DFT results

Calculations on GeBi₃SbTe₇ (P3m1, trigonal) with DFT (PBEsol) yield an electron effective mass of 0.11 electron masses. With DFT (PBE), we obtain for Ba2InTaO6 (P4/mmm) (remark: doubtful) an electron effective mass of 0.47 electron masses.